First-principles data

We ran DFT (r2SCAN) on α-sodium metaaluminate and found that its volume is 9.4 Å³ per atom.
When Sr2Nb2O7 (space group Cmc21) is calculated with LDA, at 0 K, by one route, the spontaneous polarisation is 21.2 μC/cm². In experiments on it, the spontaneous polarisation is 9 μC/cm² (298 K).
We ran hybrid DFT (HSE06) on SbBO4 (space group I-4) and found that its volume is 13.4 Å³ per atom.
When Ti5N4H (space group R-3m) is calculated with DFT (r2SCAN), the calculated band gap is 0.00 eV.